{"formula": "phosphosilicate glass (P/Si molar ratio 0.125, simulated as Si32P4O74)", "case": "reaction P=O + NH3 → P(NH2)-OH of one molecule with one P=O bond, at one 1.46 Å bond picked as typical, with the attacked P bonded to O at 1.46, O at 1.55, O at 1.57 and O at 1.58 Å, and the double bond's O to 1 P, at the transition state", "xc": "r2SCAN+rVV10", "remark": "the glass is a bond-switching model", "imaginary vibrational frequency with the remaining glass atoms frozen [cm-1]": 1275, "distance from the attacked P to the double bond's O [Å]": 1.58, "P(attacked)–N(molecule) distance [Å]": 1.85, "distance between the N of the molecule and the transferred H [Å]": 1.34, "distance from the double bond's O to the transferred H [Å]": 1.20}
{"formula": "hydrogenated amorphous silicon carbonitride (a-SiCN:H, 39 at.% H, Si36N22C28H54 cell)", "case": "reaction Si-C + CH3OH → Si-OCH3 + H-C of one molecule with one Si-C bond, at one 1.96 Å bond picked for a low transition state, with the attacked Si bonded to 1 N and 3 C, and the leaving C to 1 H and 3 Si at angles of 102°, 111° and 121° to the bond, at the transition state", "xc": "r2SCAN+rVV10", "remark": "the glass is a bond-switching model", "imaginary vibrational frequency with the remaining glass atoms frozen [cm-1]": 121, "Si–C distance for the scissile bond (attacked to departing atom) [Å]": 2.58, "Si(attacked)–O(molecule) distance [Å]": 1.86, "distance between the O of the molecule and the transferred H [Å]": 1.00, "distance between the leaving-group carbon and the transferring hydrogen [Å]": 1.82}
{"formula": "HfSiO4 in non-crystalline form", "case": "reaction Si-O + H2 → Si-H + H-O of one molecule with one Si-O bond, at one 1.6 Å bond picked for a low product, with the attacked Si bonded to 4 O, and the leaving O to 2 Si at an angle of 130° to the bond, at the transition state", "xc": "r2SCAN+rVV10", "remark": "a learned potential made the glass; the attacked bond doesn't fully break", "imaginary vibrational frequency with the remaining glass atoms frozen [cm-1]": 1172, "Si–O distance for the scissile bond (attacked to departing atom) [Å]": 1.73, "Si–H distance (attacked atom to the molecule's attacking atom) [Å]": 1.74, "interatomic distance between the reacting molecule's attacking H and the migrating H [Å]": 0.99, "distance between the leaving-group oxygen and the transferring hydrogen [Å]": 1.27}
{"formula": "hydrogenated amorphous silicon carbide (a-SiC:H, 42 at.% H, Si40C44H60 cell)", "case": "reaction Si-Si + H2O → Si-OH + H-Si of one molecule with one Si-Si bond, at one 2.41 Å bond picked as typical, with the attacked Si bonded to 3 C and 1 Si, and the leaving Si to 3 C and 1 Si at angles of 100°, 104° and 118° to the bond, at the transition state", "xc": "r2SCAN+rVV10", "remark": "the glass is a bond-switching model; the highest of 2 saddles", "imaginary vibrational frequency with the remaining glass atoms frozen [cm-1]": 1293, "distance d between the Si at the site of attack and the leaving Si [Å]": 2.86, "Si(attacked)–O(molecule) distance [Å]": 1.70, "distance between the O of the molecule and the transferred H [Å]": 2.75, "distance between the leaving-group silicon and the transferring hydrogen [Å]": 1.94}
{"formula": "amorphous SiO2", "case": "reaction Si-O + HF → Si-F + H-O of one molecule with one Si-O bond, at one 1.62 Å bond picked as typical, with the attacked Si bonded to 4 O, and the leaving O to 2 Si at an angle of 128° to the bond, at the transition state", "xc": "r2SCAN+rVV10", "remark": "a learned potential made the glass", "imaginary vibrational frequency with the remaining glass atoms frozen [cm-1]": 463, "Si–O distance for the scissile bond (attacked to departing atom) [Å]": 1.76, "Si(attacked)–F(molecule) distance [Å]": 1.92, "distance between the F of the molecule and the transferred H [Å]": 1.26, "distance between the leaving-group oxygen and the transferring hydrogen [Å]": 1.11}
{"formula": "amorphous silicon oxycarbide with 9% C and no H (modelled as Si42C10O64)", "case": "reaction Si-C + HF → Si-F + H-C of one molecule with one Si-C bond, at one 2.05 Å bond picked for a low transition state, with the attacked Si bonded to 2 O and 2 C, and the leaving C to 4 Si at angles of 100°, 101° and 113° to the bond, at the transition state", "xc": "r2SCAN+rVV10", "remark": "the glass is a bond-switching model", "imaginary vibrational frequency with the remaining glass atoms frozen [cm-1]": 362, "Si–C distance for the scissile bond (attacked to departing atom) [Å]": 2.55, "Si(attacked)–F(molecule) distance [Å]": 2.02, "distance between the F of the molecule and the transferred H [Å]": 1.00, "distance between the leaving-group carbon and the transferring hydrogen [Å]": 1.79}
{"formula": "hydrogenated amorphous silicon carbonitride (a-SiCN:H, 21 at.% H, Si46N32C26H28 cell)", "case": "reaction Si-C + H2O → Si-OH + H-C of one molecule with one Si-C bond, at one 1.92 Å bond picked for a low transition state, with the attacked Si bonded to 1 H, 1 N and 2 C, and the leaving C to 1 H and 3 Si at angles of 97°, 112° and 133° to the bond, at the transition state", "xc": "r2SCAN+rVV10", "remark": "the glass is a bond-switching model; other bonds change too", "imaginary vibrational frequency with the remaining glass atoms frozen [cm-1]": 11, "Si–C distance for the scissile bond (attacked to departing atom) [Å]": 2.69, "Si(attacked)–O(molecule) distance [Å]": 1.67, "distance between the O of the molecule and the transferred H [Å]": 0.99, "distance between the leaving-group carbon and the transferring hydrogen [Å]": 1.89}
{"formula": "a-SiBCN (8 at.% H, Si28B24N54C8H10 supercell)", "case": "reaction Si-N + H2O → Si-OH + H-N of one molecule with one Si-N bond, at one 1.84 Å bond picked for a low transition state, with the attacked Si bonded to 4 N, and the leaving N to 3 Si at angles of 108° and 129° to the bond, at the transition state", "xc": "r2SCAN+rVV10", "remark": "the glass is a bond-switching model", "imaginary vibrational frequency with the remaining glass atoms frozen [cm-1]": 261, "Si–N distance for the scissile bond (attacked to departing atom) [Å]": 2.40, "Si(attacked)–O(molecule) distance [Å]": 1.88, "distance between the O of the molecule and the transferred H [Å]": 1.03, "distance between the leaving-group nitrogen and the transferring hydrogen [Å]": 1.62}
{"formula": "Si28B6P4O75 glass (a borophosphosilicate with Si, B and P in the atomic proportions 14:3:2)", "case": "reaction P=O + HF → P(F)-OH of one molecule with one P=O bond, at one 1.45 Å bond picked as typical, with the attacked P bonded to O at 1.45, O at 1.54, O at 1.57 and O at 1.60 Å, and the double bond's O to 1 P, at the transition state", "xc": "r2SCAN+rVV10", "remark": "the glass is a bond-switching model; other bonds change too; the highest of 2 saddles", "imaginary vibrational frequency with the remaining glass atoms frozen [cm-1]": 123, "distance from the attacked P to the double bond's O [Å]": 1.50, "P(attacked)–F(molecule) distance [Å]": 2.60, "distance between the F of the molecule and the transferred H [Å]": 1.19, "distance from the double bond's O to the transferred H [Å]": 1.18}
{"formula": "organosilicate glass (SiCOH) with CH3/Si = 2/3 (Si27C18O45H54 model)", "case": "reaction Si-CH3 + H2O → Si-OH + CH4 of one molecule with one Si-CH3 bond, at one 1.84 Å bond picked for a low product, with the attacked Si bonded to 3 O and 1 C, and the leaving C to 3 H and 1 Si at angles of 107°, 112° and 113° to the bond, at the transition state", "xc": "r2SCAN+rVV10", "remark": "the glass is a bond-switching model", "imaginary vibrational frequency with the remaining glass atoms frozen [cm-1]": 970, "Si–C distance for the scissile bond (attacked to departing atom) [Å]": 2.13, "Si(attacked)–O(molecule) distance [Å]": 1.89, "distance between the O of the molecule and the transferred H [Å]": 1.30, "distance between the leaving-group carbon and the transferring hydrogen [Å]": 1.30}